First-principles data

the kesterite Ag<sub>2</sub>GeS<sub>4</sub>Zn (1 1 2) surface (I-4, No. 82) was studied in r2SCAN+rVV10, where its γ<sub>surf</sub> equals 0.69 J/m². Within r2SCAN+rVV10, the orthorhombic AgTe<sub>5</sub> (0 2 1) surface (Cmcm, No. 63) is found to have a γ<sub>surf</sub> of 0.38 J/m². the orthorhombic Pd<sub>2</sub>Y<sub>3</sub>Zn<sub>9</sub> (0 0 1) surface (Immm, No. 71) was studied in DFT-r2SCAN, where its γ<sub>surf</sub> equals 1.27 J/m². Within DFT-r2SCAN, the tetragonal Ga<sub>2</sub>S<sub>4</sub>Zn (1 0 1) surface (P-42m, No. 111) is found to have a γ<sub>surf</sub> of 0.60 J/m². the B2 AuGd (2 1 1) surface was studied in DFT-r2SCAN, where its γ<sub>surf</sub> equals 1.05 J/m². the gamma-AlBaF<sub>5</sub> (1 0 -1) surface was studied in r2SCAN+rVV10, where its γ<sub>surf</sub> equals 0.65 J/m². Within r2SCAN+rVV10, the ilmenite-type MgO<sub>3</sub>Sn (10-17) surface (R-3, No. 148) is found to have a γ<sub>surf</sub> of 1.42 J/m². the orthorhombic Cu<sub>2</sub>S<sub>3</sub>Si (0 1 0) surface (Cmc2<sub>1</sub>, No. 36) was studied in DFT-r2SCAN, where its γ<sub>surf</sub> equals 0.40 J/m². The (4-3-11) surface of S (R-3) was studied in r2SCAN+rVV10, where its γ<sub>surf</sub> equals 0.19 J/m². the monoclinic As<sub>2</sub>SSe<sub>2</sub> (4 0 1) surface (C2/m, No. 12) was studied in r2SCAN+rVV10, where its γ<sub>surf</sub> equals 0.21 J/m². Within r2SCAN+rVV10, the orthorhombic AuPd<sub>5</sub> (0 1 0) surface (Cmmm, No. 65) is found to have a γ<sub>surf</sub> of 1.96 J/m². the rhombohedral MoV<sub>6</sub> (6-4-21) surface (R-3, No. 148) was studied in DFT-r2SCAN, where its γ<sub>surf</sub> equals 2.88 J/m². the monoclinic Ba<sub>2</sub>N<sub>5</sub>W<sub>2</sub> (1 1 0) surface (C2/m, No. 12) was studied in r2SCAN+rVV10, where its γ<sub>surf</sub> equals 0.99 J/m². the monoclinic In<sub>2</sub>Li<sub>2</sub>S<sub>6</sub>Si (1 1 -1) surface (Cc, No. 9) was studied in r2SCAN+rVV10 (remark: may be polar), where its γ<sub>surf</sub> equals 0.56 J/m². Within DFT-r2SCAN, the tetragonal Mn<sub>2</sub>Pd<sub>9</sub>Y (1 1 0) surface (P4/mmm, No. 123) is found to have a γ<sub>surf</sub> of 1.69 J/m². Within DFT-r2SCAN, the orthorhombic Al<sub>3</sub>Sc<sub>7</sub> (0 0 1) surface (Cmmm, No. 65) is found to have a γ<sub>surf</sub> of 1.34 J/m². the orthorhombic Cs<sub>2</sub>Te<sub>3</sub> (0 2 1) surface (Cmc2<sub>1</sub>, No. 36) was studied in r2SCAN+rVV10, where its γ<sub>surf</sub> equals 0.26 J/m². the cubic OTe<sub>3</sub>Zn<sub>4</sub> (1 1 0) surface (P-43m, No. 215) was studied in DFT-r2SCAN, where its γ<sub>surf</sub> equals 0.11 J/m². Within DFT-r2SCAN, the monoclinic Ba<sub>2</sub>O<sub>5</sub>U (1 1 -2) surface (C2/c, No. 15) is found to have a γ<sub>surf</sub> of 0.64 J/m². the hexagonal O<sub>2</sub>SY<sub>2</sub> (01-11) surface was studied in DFT-r2SCAN, where its γ<sub>surf</sub> equals 0.81 J/m². Within DFT-PBEsol, the tetragonal AuIn<sub>2</sub>Zr<sub>5</sub> (2 0 1) surface (P4/mmm, No. 123) is found to have a γ<sub>surf</sub> of 1.62 J/m². The (102) surface of Mn2FeAl3 (P4/mmm) was studied in DFT-r2SCAN, where its γ<sub>surf</sub> equals 1.74 J/m². the rhombohedral HoRh<sub>3</sub>Si<sub>7</sub> (10-11) surface (R-3c, No. 167) was studied in r2SCAN+rVV10, where its γ<sub>surf</sub> equals 1.86 J/m². Within DFT-r2SCAN, the triclinic Ge<sub>8</sub>Ni<sub>7</sub>Pt (0 1 0) surface (P-1, No. 2) (no spin) is found to have a γ<sub>surf</sub> of 1.44 J/m².